Simulation summary

crystal, system, functional, remark, "Eb(solute–V_Ni), neighbouring pair, positive for attraction [eV]"
amorphous Ni50Ta50 with one Ni atom replaced by In, avg. over sites, r2SCAN meta-GGA, not checked against measurements; a learned potential made the glass; only 2 sites gave a value; sites were chosen for an easy hop of the host's atom, 0.27
amorphous Ni55W45 with one Ni atom replaced by Ag, avg. over sites, RPBE on r2SCAN geometries, not checked against measurements; a learned potential made the glass; only 1 site gave a value; sites were chosen for an easy hop of the host's atom, -0.25